Compound; Space group; System; Theory; Remark; Result
TiSi; Fm-3m, No. 225; -; DFT (PBEsol); -; "DOS within ~0.2 eV of EF 0.300 states/eV per atom; mean magnitude of the group velocity on the Fermi surface 3.495 10⁵ m/s"
AuBi2Sb2; Aea2; on the lattice of AuSn2Sb2; DFT (PBEsol); doubtful; DOS within ~0.2 eV of EF 0.481 states/eV per atom